| compound | space group | case | method | remark | result |
|---|---|---|---|---|---|
| H-terminated Si(100)-(2×1) (one H per dimer atom) | - | C atom (in C5H6F3O2; bonded to 3 F and C) of reacted trifluoroacetylacetone (enol) (turned into C5H6F3O2 (with H from the slab, on Si)), coverage 0.85 × 10¹⁴ cm⁻² | HSE06 ΔSCF on r2SCAN+rVV10 geometries | not checked against measurements; other products may be lower | core-level C 1s binding-energy shift (relative to C bonded to 3 F and C in gaseous Htfac) -1.61 eV |
| bare, distorted (100) surface of cubic TaN | - | C atom (bonded to 3 H and N; one of 2 alike) of intact adsorbed SiMe3(NMe2), coverage 0.65 × 10¹⁴ cm⁻² | r2SCAN ΔSCF on r2SCAN+rVV10 geometries | not checked against measurements; the thin slab distorts; the surface is metastable, as it has a lower form; the slab is probably too thin, so it may be 0.4 eV off; at best metastable, as a reacted form is lower; the hole is probably overscreened in this small cell | core-level C 1s binding-energy shift (relative to C bonded to 3 H and N in gaseous SiMe3(NMe2), after adding the adsorbate-free surface's work function) -0.89 eV; final-state (screening) part of the C 1s shift (relative to C bonded to 3 H and N in gaseous SiMe3(NMe2), after adding the adsorbate-free surface's work function) -2.25 eV |
| bare Mo(110) surface | - | C atom (bonded to 3 H and O; one of 4 alike) of intact adsorbed Hf(OMe)4, coverage 0.89 × 10¹⁴ cm⁻² | PBEsol ΔSCF on r2SCAN+rVV10 geometries | not checked against measurements | core-level C 1s binding-energy shift (relative to C bonded to 3 H and O in gaseous Hf(OMe)4, after adding the adsorbate-free surface's work function) -1.22 eV |
| Ru(0001) surface with a 1/4 ML p(2×2) oxygen adlayer in hcp hollow sites | - | C atom (bonded to H and 2 C, and to Ru of the surface; C-C 1.42 to 1.46 Å, C-surface Ru 2.36 Å) of intact adsorbed thiophene, coverage 0.99 × 10¹⁴ cm⁻² | PBEsol ΔSCF on r2SCAN+rVV10 geometries | not checked against measurements; partly dissociated, with a bond stretched by over 18%; a bond of the surface opens | core-level C 1s binding-energy shift (relative to C bonded to H and 2 C in gaseous thiophene, after adding the adsorbate-free surface's work function) -0.67 eV |
| low-cristobalite SiO2 (101) facet terminated by single silanols at 4.9/nm² | - | C atom (in C2H6GaO3; bonded to 3 H and Ga) of the adsorbed product of the step O-GaMe2* + O3 → O-GaMe(CH2-OOOH)* (earlier: GaMe3 binds at O-H and loses Me as CH4), coverage 0.61 × 10¹⁴ cm⁻² | r2SCAN ΔSCF on r2SCAN+rVV10 geometries | not checked against measurements; the product may have lower forms | core-level C 1s binding-energy shift (relative to C bonded to 3 H and Ga in gaseous GaMe3) -0.14 eV; initial-state part of the C 1s shift (relative to C bonded to 3 H and Ga in gaseous GaMe3) 0.56 eV; final-state (screening) part of the C 1s shift (relative to C bonded to 3 H and Ga in gaseous GaMe3) -0.70 eV |
| bare Co(0001) | - | C atom (in C4H4S; bonded to H, C and S, and to Co of the surface) of reacted thiophene (rearranged), coverage 1.19 per nm² | RPBE ΔSCF on r2SCAN+rVV10 geometries | not checked against measurements; other products may be lower | core-level C 1s binding-energy shift (relative to C bonded to H, C and S in gaseous thiophene, after adding the adsorbate-free surface's work function) -1.66 eV |
| bare (-111) surface of monoclinic HfO2 | - | C atom (bonded to 2 H, C and Ga; C-C 1.53 Å, C-Ga 1.98 Å) of intact adsorbed GaEt3, coverage 0.76 × 10¹⁴ cm⁻² | PBEsol ΔSCF on r2SCAN+rVV10 geometries | not checked against measurements | core-level C 1s binding-energy shift (relative to C bonded to 2 H, C and Ga in gaseous GaEt3) -1.15 eV |
| polar-face SiO2/4H-SiC interface model 4 | - | C atom (bonded to 1 C at 1.53 Å and 3 Si at 1.92 to 2.03 Å; 0.8 Å from the defect's centre; 1.3 Å into the 4H-SiC from the interface at the Si face (0001) of 4H-SiC) at a regular C-C bond (charge +2; 1.2 Å into the 4H-SiC from the interface at the Si face (0001) of 4H-SiC) in a stack | r2SCAN ΔSCF on HSE06 geometries | atoms' shifts narrowly missed their lab check; one small model of the interface; a bond of the stack has broken; a final state kept from drawing electrons into an empty level | core-level C 1s binding-energy shift (relative to the mean line inside the 4H-SiC without the defect) 2.24 eV |
| 4H-SiC | P63mc | As on Si's site next to a vacancy of C, 4H polytype, charge -1, on the C site with 4 Si at 1.89 Å and the Si site with 4 C at 1.89 to 1.90 Å, atom: C with 3 Si at 1.87 to 1.89 Å and 1 As at 1.99 Å, 2.0 Å from the defect | HSE06 ΔSCF on r2SCAN geometries | such values missed their lab check | core-level C 1s binding-energy shift (relative to the same site in the perfect crystal) -0.01 eV; core-level C 1s binding-energy shift (relative to the mean over C's sites in the perfect crystal) 0.02 eV |
| clean (0001) face of Al2O3 in the alpha phase | - | C atom (in C4H12NSi; bonded to 3 H and Si; one of 2 alike) of reacted SiMe2(NMe2)2 (split into C4H12NSi (on Al and O) and C2H6N (on Al)), coverage 0.73 × 10¹⁴ cm⁻² | r2SCAN ΔSCF on r2SCAN+rVV10 geometries | not checked against measurements; other products may be lower | core-level C 1s binding-energy shift (relative to C bonded to 3 H and Si in gaseous SiMe2(NMe2)2) -0.54 eV; initial-state part of the C 1s shift (relative to C bonded to 3 H and Si in gaseous SiMe2(NMe2)2) 0.33 eV; final-state (screening) part of the C 1s shift (relative to C bonded to 3 H and Si in gaseous SiMe2(NMe2)2) -0.87 eV |
| hydroxylated monoclinic ZrO2(-111) surface (4.5 bridging OH/nm²) | - | C atom (in C5HF6O2; bonded to 3 F and C; one of 2 alike) of reacted hexafluoroacetylacetone (enol) (split into C5HF6O2 (on Zr) and H (on O)), coverage 0.75 × 10¹⁴ cm⁻² | PBEsol ΔSCF on r2SCAN+rVV10 geometries | not checked against measurements; other products may be lower | core-level C 1s binding-energy shift (relative to C bonded to 3 F and C in gaseous Hhfac, 1.32, 1.34, 1.35 and 1.54 Å from its heavy neighbours) -1.35 eV |
| Si0.5Ge0.5(100)-2×1 with 1 ML of H (one on every dimer atom) | - | C atom (in C2H5O; bonded to 3 H and C) of reacted MeCHO (turned into C2H5O (with H from the slab, on Si)), coverage 0.82 × 10¹⁴ cm⁻² | PBEsol ΔSCF on r2SCAN+rVV10 geometries | not checked against measurements; one random arrangement of the alloy; other products may be lower | core-level C 1s binding-energy shift (relative to C bonded to 3 H and C in gaseous MeCHO) -1.86 eV |
| bare W(110) surface | - | C atom (bonded to H and 2 N, and to W of the surface) of intact adsorbed imidazole, coverage 0.88 × 10¹⁴ cm⁻² | r2SCAN ΔSCF on r2SCAN+rVV10 geometries | not checked against measurements | core-level C 1s binding-energy shift (relative to C bonded to H and 2 N in gaseous imidazole, after adding the adsorbate-free surface's work function) -1.80 eV; initial-state part of the C 1s shift (relative to C bonded to H and 2 N in gaseous imidazole, after adding the adsorbate-free surface's work function) 1.25 eV; final-state (screening) part of the C 1s shift (relative to C bonded to H and 2 N in gaseous imidazole, after adding the adsorbate-free surface's work function) -3.05 eV |
| O/TiN(111) (1 ML in bulk-continuation N sites, 1/3 of the O present as OH) | - | C atom (in C5H14AlO; bonded to 3 H and C; one of 2 alike) of reacted AlMe2(OiPr) (turned into C5H14AlO (with H from the slab, on O)), coverage 1.08 × 10¹⁴ cm⁻² | RPBE ΔSCF on r2SCAN+rVV10 geometries | not checked against measurements; an idealized termination; other products may be lower; the hole is probably overscreened in this small cell | core-level C 1s binding-energy shift (relative to C bonded to 3 H and C in gaseous AlMe2(OiPr), after adding the adsorbate-free surface's work function) -1.09 eV |